scalar-relativistic LDA run on Sc–Ti pair (neutral atoms, isolated), zero of energy at infinitely separated atoms, lowest electronic state obtained (remark: not checked against measurements) finished: interatomic potential energy U(r) at r = 0.5 Å = 912.2 eV, interatomic potential energy U(r) at r = 0.6 Å = 531.2 eV, interatomic potential energy U(r) at r = 0.7 Å = 299.9 eV, interatomic potential energy U(r) at r = 0.8 Å = 172.7 eV, interatomic potential energy U(r) at r = 0.9 Å = 107.1 eV, interatomic potential energy U(r) at r = 1 Å = 67.53 eV
rev-vdW-DF2 run on SiHCl adsorbed on Si-terminated hexagonal MoSi2(10-11) finished: shortest bond from adsorbate Si to surface Si = 2.42 Å, shortest Si–Mo bond length between adsorbate and surface = 2.50 Å, d_Si–H of the adsorbed species = 1.50 Å, d_Si–Cl of the adsorbed species = 2.10 Å
HSE06 on r²SCAN geometries run on amorphous mixed oxide of indium, gallium and zinc in the atomic proportions 1:3:6, Ga atom (bonded to 4 O; 3.97 Å from the defect) at an O vacancy holding one H (charge -1; as H on metal; the missing O was bonded to 1 Ga and 3 Zn; nearest metals Ga at 1.7 Å, Zn at 2.0 Å, Zn at 2.7 Å, Zn at 3.1 Å and Zn at 3.2 Å) (remark: such values missed their lab check; a learned potential made the glass; it may ionize in a larger cell; metals trap two of the electrons, and in HSE06 such forms are almost never as stable as charge +1) finished: C_Q (e²qQ/h) of ⁷¹Ga = 21.4 MHz
DFT-r2SCAN run on V_O with added F near the a-HfO2/a-InGaZnO4 interface, depth in a-HfO2 = 1.9 Å, relative to interface 1 (remark: one site in one model; shallow levels aren't counted) finished: thermodynamically stable charge state for all Fermi levels in the gap of amorphous InGaZnO4 = 1 e
r²SCAN-D4/SMD//B3LYP-D4 run on the aqueous cleavage of the Ge-H bond of Ge(GeH3)2(OH)-H (a cluster model of germanium) by F⁻, 3 further explicit waters, etchant at 1 mol/L, direct path with no adduct (remark: this method missed its lab check; no saddle was found, so a constrained structure stands in for it) finished: Gibbs energy at 25 °C of transition state 1 (Ge–F formation with Ge–H scission) with respect to the infinitely separated reactants = 135.5 kJ mol⁻¹
HISS run on baddeleyite-type hafnium dioxide, interstitial Ta atom (Ta_i), total spin moment of 1 μB in the +2 charge state and 0 μB in the +1 charge state (remark: this method missed its lab check) finished: (+1/+2) charge transition level above the VBM = 4.89 eV, (+1/+2) charge transition level below the CBM = 1.69 eV
a collision-limit estimate on PBE0-D3(BJ) run on gas-phase reaction NiCl2(C2H4) → NiCl2 + C2H4 (remark: not checked against measurements) finished: log10 of the upper limit to the high-pressure-limit rate constant (s⁻¹) at 200 °C = 9.7, log10 of the upper limit to the high-pressure-limit rate constant (s⁻¹) at 300 °C = 10.8, log10 of the upper limit to the high-pressure-limit rate constant (s⁻¹) at 400 °C = 11.6
transition-state theory on HSE06-D3(BJ)//r²SCAN+rVV10 run on a-TiO2 slab with 4.1 surface OH per nm², butanethiol adsorbed, 10 Pa gas pressure, 1.46 nm² cell (remark: not checked against measurements; one patch of a glass that a learned potential made) finished: log10 of the equilibrium fractional coverage by the intact molecule at 250 °C, ignoring reactions = -2.2